Calculated properties

According to PBEsol, B1 cerium monosulfide (at the lattice parameters of LaS) has a mean carrier speed at the Fermi energy of 1.119 10⁵ m/s, a Voigt–Reuss–Hill shear modulus of 43.33 GPa, a modulus of elasticity (Hill average) of 101.0 GPa, an elastic stiffness coefficient c11 of 155.1 GPa, an elastic stiffness coefficient c12 of -2.16 GPa and an elastic stiffness coefficient c44 of 28.41 GPa.

According to SCAN, Ag2AuSn (P3m1) has a mean carrier speed at the Fermi energy of 10.35 10⁵ m/s.

According to r²SCAN, silver(I) fluoride (Fm-3m) (at the lattice parameters of NaF) has a mean carrier speed at the Fermi energy of 2.277 10⁵ m/s.

According to PBEsol, TaSiCSn (Pmm2) (-1.5% [001] uniaxial strain, lateral dimensions fixed) (remark: doubtful) has a mean carrier speed at the Fermi energy of 3.041 10⁵ m/s.